First-principles data

compound	symmetry	case	functional	remark	ΔE with respect to the FM-initialized state [meV per V atom]
WV2S2Se4	P3m1	no spin	LDA	doubtful: it includes the strain energy of another functional's geometry	-5.12
Sr2VNbO6	C2/m	no spin	PBEsol	doubtful	23.60